GaN [P6_3mc, #186], ordered alloy with Be substituting for 1 of 8 Ga atoms, WZ structure, P3m1 Ga7BeN8 cell, charge state q = 0, tension ∥ [0001], other σ_ij = 0 / PBEsol (remark: not checked against measurements; earlier instabilities weren't tested) / ideal strength in tension (first peak of the true stress vs. strain curve) 27.7 GPa / nominal tensile strain at the stress maximum 10.3 % / relative change in theoretical tensile strength σ_th vs. the pure host -17.5 %
Ir(C2H4)/Ir(111) adsorption system / r2SCAN+rVV10//rev-vdW-DF2 (remark: the same calculation in rev-vdW-DF2 missed its lab check) / formation energy, ΔE_form, using solid Ir, CH4 gas and H2 gas as references 2.20 eV
Zr-substituted perovskite SrTiO3 (1 Zr on Ti sites per 4 formula units), (111) film clamped to the lattice of SrRuO3, space group P1, pseudocubic axes a ≤ b ≤ c / PBEsol on r2SCAN+rVV10 geometries (remark: not checked against measurements; for one orientation of the dopants) / a-axis Born effective charge averaged over the Sr atoms 2.49 e / ⟨Z*_bb⟩ of Sr 2.51 e / avg. Sr Born effective charge (BEC, cc component) 2.60 e / a-axis Born effective charge averaged over the Zr atoms 6.50 e / ⟨Z*_bb⟩ of Zr 6.48 e / avg. Zr Born effective charge (BEC, cc component) 6.59 e
interstitial oxygen in amorphous indium gallium zinc oxide (In:Ga:Zn = 2:1:2), at a site where it rests at charge 0 as a peroxide ion, with O bonded to Zn at 1.99 Å, Zn at 2.05 Å, and O bonded to Ga at 2.10 Å, In at 2.24 Å, Zn at 2.25 Å, Fermi level at the conduction band minimum, against ½O2 / HISS (remark: a learned potential made the glass; not checked against measurements, and a related check on crystals missed; a single hole may be bound too weakly; one site in one model) / formation energy at charge -1 0.47 eV
alpha-Ga2O3 [R-3c, #167], Zr_Ga, direction-averaged, defect charge +1, carrier-phonon scattering not included / HSE06 (partly with r2SCAN force constants) + T-matrix and Boltzmann transport (remark: the same calculation in r2SCAN missed its lab check on dopants that give free carriers; the defect's scattering is probably a little low) / k_L (300 K, defect conc. 1e17 cm⁻³) 14.7 W/(m·K) / lattice thermal conductivity κ_L (300 K, 1e18 defects/cm³) 14.7 W/(m·K) / lattice thermal conductivity (LTC) with 1 × 10^19 defects/cm^3 at room temperature 14.6 W/(m·K) / lattice thermal conductivity (LTC) with 1 × 10^20 defects/cm^3 at room temperature 13.8 W/(m·K) / lattice thermal conductivity (LTC) with 1 × 10^21 defects/cm^3 at room temperature 10.2 W/(m·K)
CH3C(CH2)CH3/Cu(111) adsorption system / detailed balance with unit sticking on rev-vdW-DF2 (remark: this method missed its lab check on binding energies) / log10(k_des/s⁻¹) at 200 °C 10.9 / log10(k_des/s⁻¹) at 300 °C 11.7 / log10(k_des/s⁻¹) at 400 °C 12.2
Si0.5Ge0.5(100)-(2×1):H (one H bonded to each dimer atom), band of the antisymmetric C-H stretch of CH3 bonded to N (the lower in wavenumber of 2 such; 9 modes per cell) at the reacting site after the step Si-H* + Hf(NMe2)4 → Si-Hf(NMe2)3* + HNMe2, A_cell = 1.2 nm² / PBEsol (remark: one random arrangement of the alloy; the product may have lower forms) / ω_harm (intensity-weighted mean) 2915 cm-1
Mo(NtBu)2(NMe2)2 adsorbed on β-Si3N4(0001) with 6.0 NH2 and 6.0 NH per nm², coverage 0.67 per nm², intact / r2SCAN+rVV10 / surface deformation energy 0.02 eV / ΔE_def of the adsorbate 0.12 eV / adsorbate-slab interaction energy, excluding deformation energies -0.96 eV / nonlocal dispersion contribution to the adsorption energy -0.62 eV
free-standing monolayer 2H-MoTe2 / HSE06 / calculated E_g 1.57 eV
CdS [P63mc], extrinsic stacking fault on (0001) / PBEsol on r2SCAN geometries (remark: not checked against measurements) / fault energy per unit area 11.1 mJ/m²
dissociative attachment process e + SiH3(NSi2H6) → H + SiH2(NSi2H6)⁻ in the gas phase / B2GP-PLYP-D3(BJ)//ωB97X-D3(BJ) (remark: not checked against measurements) / thermochemical reaction threshold ΔE(0 K) 2.20 eV
electron-attachment-induced cleavage of vapor-phase SiH2Cl into neutral SiHCl and the atomic hydrogen anion / r2SCAN-D4//ωB97X-D3(BJ) (remark: not checked against measurements) / thermochemical reaction threshold ΔE(0 K) 2.07 eV